Computed values

Bi-doped Si (5×10¹⁶ cm⁻³) under a strain of −0.2% was studied in VASP (r²SCAN), where its E$_{bind}$ equals 50.3 meV, its root mean square (RMS) radius equals 2.30 nm and its carrier freeze-out point equals 135 K.
half-Heusler ZrPdPb (F$\bar{4}$3m) was studied in PBEsol, harmonic, where its PBEsol frequency of the lowest zone-center optical mode (imaginary given as negative) equals 149 cm-1, its highest Γ-point phonon frequency without LO-TO splitting (PBEsol) equals 188 cm-1, its lowest cell-doubling zone-boundary phonon frequency from PBEsol (imaginary frequencies given as negative) equals 72 cm-1, its largest imaginary phonon frequency from PBEsol (shown as negative, 0 if none) equals 0 cm-1, its maximum lattice vibrational frequency at the PBEsol level equals 204 cm-1 and its ⟨ω$_{ph}$⟩ from PBEsol equals 138 cm-1.